Calculations on ScHf3 (P63/mmc) with r2SCAN yield a D_calc of 10.65 g/cc, a formation energy ΔEcp relative to the most competing phases of 11 meV atom⁻¹, an E_coh of 5.77 eV atom⁻¹ and a density of states at the Fermi level of 0.62 per eV per atom.
Calculations on TiNb₄O₅ (R3̄m) with PBEsol yield a D_calc of 6.90 g/cc, a formation energy ΔEcp relative to the most competing phases of 10 meV atom⁻¹ and a density of states at the Fermi level of 0.35 per eV per atom.
With r2SCAN, we obtain for Mg2InB2 (P63/mmc) a D_calc of 4.24 g/cc, a formation energy ΔEcp relative to the most competing phases of 32 meV atom⁻¹, an E_coh of 3.77 eV atom⁻¹ and a density of states at the Fermi level of 0.19 per eV per atom.
Calculations on Y₂Si₃O₃N₄ (P4̄2₁m) with r2SCAN yield a D_calc of 4.30 g/cc, a formation energy ΔEcp relative to the most competing phases of 26 meV atom⁻¹ and an E_coh of 6.50 eV atom⁻¹.
Calculations on CsVW2S6 (P-62m) with r2SCAN+rVV10 yield a D_calc of 5.24 g/cc, a formation energy ΔEcp relative to the most competing phases of -12 meV atom⁻¹ and an E_coh of 5.22 eV atom⁻¹.
With r2SCAN, we obtain for ordered In₁.₅Al₀.₅O₃ (R3̄) a D_calc of 6.57 g/cc, a formation energy ΔEcp relative to the most competing phases of 25 meV atom⁻¹ and an E_coh of 4.96 eV atom⁻¹.
With r2SCAN, we obtain for LiYMgWN₄ (P2₁/c) a D_calc of 5.47 g/cc and an E_coh of 5.49 eV atom⁻¹.
With r2SCAN, we obtain for MgNiSc₆O₁₂ (R3̄) a D_calc of 4.01 g/cc, a formation energy ΔEcp relative to the most competing phases of 15 meV atom⁻¹ and an E_coh of 6.55 eV atom⁻¹.
Calculations on BaGeF₆ (R3̄m) with r2SCAN yield a D_calc of 4.85 g/cc, a formation energy ΔEcp relative to the most competing phases of -127 meV atom⁻¹ and an E_coh of 4.74 eV atom⁻¹. Experiment gives BaGeF6 (R-3m) a density of 4.56 g/cm³.
Calculations on BaPb₃Fe₂Nb₂O₁₂ (Aem2) with r2SCAN+U yield a D_calc of 7.84 g/cc and a formation energy ΔEcp relative to the most competing phases of 15 meV atom⁻¹.
With r2SCAN, we obtain for Y2SiO5 (Pnma) a D_calc of 4.80 g/cc and an E_coh of 6.96 eV atom⁻¹. In the lab, Y2SiO5 (C2/c) shows a density of 4.54 g/cm³.
With r2SCAN+rVV10, we obtain for SnSe2 (P42/nmc) a D_calc of 5.22 g/cc, a formation energy ΔEcp relative to the most competing phases of 67 meV atom⁻¹ and an E_coh of 3.33 eV atom⁻¹. Experiment gives SnSe2 (P-3m1) a cohesive energy of 3.03 eV per atom (heats of formation). Experiment gives SnSe2 (trigonal, P-3m1) a density of 6.01 g/cm³.